{"compound": "Ta4W3", "space_group": "R-3m", "method": "r²SCAN", "colour CIELAB (L*)": 78, "colour CIELAB (a*)": 0.00, "colour CIELAB (b*)": 3, "colour CIELAB (C*)": 3}
{"compound": "RhBiSb", "space_group": "P2_1/c", "method": "r²SCAN", "colour CIELAB (L*)": 79, "colour CIELAB (a*)": -1, "colour CIELAB (b*)": -2, "colour CIELAB (C*)": 2}
{"compound": "Li2Mg2Rh2InGa", "space_group": "P-4m2", "method": "r²SCAN", "colour CIELAB (L*)": 82, "colour CIELAB (a*)": -1, "colour CIELAB (b*)": 7, "colour CIELAB (C*)": 7}
{"compound": "Cu2ZnSnTe3Se", "space_group": "Cm", "method": "r2SCAN+rVV10", "colour CIELAB (L*)": 62, "colour CIELAB (a*)": -3, "colour CIELAB (b*)": -2, "colour CIELAB (C*)": 4}
{"compound": "Co3Ge", "space_group": "Pm-3m", "method": "r²SCAN", "colour CIELAB (L*)": 79, "colour CIELAB (a*)": 2, "colour CIELAB (b*)": -2, "colour CIELAB (C*)": 3}
{"compound": "HfNi5", "space_group": "P6/mmm", "method": "r²SCAN", "colour CIELAB (L*)": 83, "colour CIELAB (a*)": -1, "colour CIELAB (b*)": 4, "colour CIELAB (C*)": 4}
{"compound": "Ti2CoAl3", "space_group": "P63/mmc", "method": "r²SCAN", "colour CIELAB (L*)": 79, "colour CIELAB (a*)": -1, "colour CIELAB (b*)": 2, "colour CIELAB (C*)": 2}
{"compound": "SrPdCuGa2", "space_group": "P4/nmm", "method": "r²SCAN", "colour CIELAB (L*)": 88, "colour CIELAB (a*)": 0.00, "colour CIELAB (b*)": 10, "colour CIELAB (C*)": 10}
{"compound": "MgIr2B2", "space_group": "I4/mmm", "method": "r²SCAN", "colour CIELAB (L*)": 77, "colour CIELAB (a*)": -2, "colour CIELAB (b*)": -3, "colour CIELAB (C*)": 3}
{"compound": "NbBe2", "space_group": "Fd-3m", "method": "r²SCAN", "colour CIELAB (L*)": 78, "colour CIELAB (a*)": 0.00, "colour CIELAB (b*)": -5, "colour CIELAB (C*)": 5}
{"compound": "La3Mg4Pd4", "space_group": "Immm", "method": "r²SCAN", "colour CIELAB (L*)": 78, "colour CIELAB (a*)": 2, "colour CIELAB (b*)": 6, "colour CIELAB (C*)": 6}
{"compound": "Y4CoAg3", "space_group": "P4/mmm", "method": "r²SCAN", "colour CIELAB (L*)": 69, "colour CIELAB (a*)": 3, "colour CIELAB (b*)": 3, "colour CIELAB (C*)": 4}
{"compound": "BaMg2Au4Al", "space_group": "R-3m", "method": "r²SCAN", "colour CIELAB (L*)": 84, "colour CIELAB (a*)": 2, "colour CIELAB (b*)": -5, "colour CIELAB (C*)": 5}
{"compound": "YPtCuIn", "space_group": "F-43m", "method": "r²SCAN", "colour CIELAB (L*)": 80, "colour CIELAB (a*)": -2, "colour CIELAB (b*)": 30, "colour CIELAB (C*)": 30}
{"compound": "CrB-type ScGa", "method": "r²SCAN", "colour CIELAB (L*)": 74, "colour CIELAB (a*)": 3, "colour CIELAB (b*)": 7, "colour CIELAB (C*)": 8}
{"compound": "Y2MnFeCl2", "space_group": "P3m1", "method": "r2SCAN+rVV10", "colour CIELAB (L*)": 66, "colour CIELAB (a*)": -4, "colour CIELAB (b*)": 4, "colour CIELAB (C*)": 6}
{"compound": "BaPd2Ag3", "space_group": "P6/mmm", "method": "r²SCAN", "colour CIELAB (L*)": 75, "colour CIELAB (a*)": 1, "colour CIELAB (b*)": 7, "colour CIELAB (C*)": 7}
{"compound": "GeSiTe3", "space_group": "P-31m", "method": "r2SCAN+rVV10", "colour CIELAB (L*)": 68, "colour CIELAB (a*)": 0.00, "colour CIELAB (b*)": -8, "colour CIELAB (C*)": 8}
{"compound": "BaAc2Mn2O7", "space_group": "I4/mmm", "method": "r2SCAN+U", "colour CIELAB (L*)": 37, "colour CIELAB (a*)": 0.00, "colour CIELAB (b*)": 2, "colour CIELAB (C*)": 2}
{"compound": "ZrTiSbP", "space_group": "P6_3mc", "method": "r²SCAN", "colour CIELAB (L*)": 74, "colour CIELAB (a*)": 2, "colour CIELAB (b*)": 0.00, "colour CIELAB (C*)": 2}
{"compound": "pyrite-type PtSb2", "space_group": "Pa-3", "method": "r²SCAN", "colour CIELAB (L*)": 81, "colour CIELAB (a*)": -1, "colour CIELAB (b*)": -1, "colour CIELAB (C*)": 2}
{"compound": "LaNi2GaP", "space_group": "P4/nmm", "method": "r²SCAN", "colour CIELAB (L*)": 72, "colour CIELAB (a*)": -1, "colour CIELAB (b*)": 2, "colour CIELAB (C*)": 2}
{"compound": "HfZr2C3", "space_group": "C2/m", "method": "r²SCAN", "colour CIELAB (L*)": 72, "colour CIELAB (a*)": 1, "colour CIELAB (b*)": 5, "colour CIELAB (C*)": 5}
{"compound": "VAu7", "space_group": "Fm-3m", "method": "r²SCAN", "colour CIELAB (L*)": 86, "colour CIELAB (a*)": 4, "colour CIELAB (b*)": 11, "colour CIELAB (C*)": 12}
{"compound": "In2TiTa2S6", "space_group": "C2/m", "method": "r²SCAN", "colour CIELAB (L*)": 67, "colour CIELAB (a*)": -2, "colour CIELAB (b*)": 5, "colour CIELAB (C*)": 6}
{"compound": "ScTaFe2", "space_group": "P4/mmm", "method": "r²SCAN", "colour CIELAB (L*)": 76, "colour CIELAB (a*)": 3, "colour CIELAB (b*)": -2, "colour CIELAB (C*)": 4}
{"compound": "MnCoRuAl", "space_group": "F-43m", "method": "r²SCAN", "colour CIELAB (L*)": 78, "colour CIELAB (a*)": 0.00, "colour CIELAB (b*)": 0.00, "colour CIELAB (C*)": 0.00}
{"compound": "Mg5ZnSn4", "space_group": "P4/mmm", "method": "r²SCAN", "colour CIELAB (L*)": 91, "colour CIELAB (a*)": 8, "colour CIELAB (b*)": 4, "colour CIELAB (C*)": 8}
{"compound": "Ag3Au12In", "space_group": "P-6m2", "method": "r²SCAN", "colour CIELAB (L*)": 89, "colour CIELAB (a*)": 4, "colour CIELAB (b*)": 18, "colour CIELAB (C*)": 19}
{"compound": "BaIrAuGa2", "space_group": "P4/mmm", "method": "r²SCAN", "colour CIELAB (L*)": 70, "colour CIELAB (a*)": 2, "colour CIELAB (b*)": -3, "colour CIELAB (C*)": 3}
{"compound": "PdAsS", "space_group": "Pmn2_1", "method": "r²SCAN", "colour CIELAB (L*)": 72, "colour CIELAB (a*)": -3, "colour CIELAB (b*)": -4, "colour CIELAB (C*)": 5}
{"compound": "Pd2In2Sn", "space_group": "Pmmn", "method": "r²SCAN", "colour CIELAB (L*)": 83, "colour CIELAB (a*)": 3, "colour CIELAB (b*)": 0.00, "colour CIELAB (C*)": 3}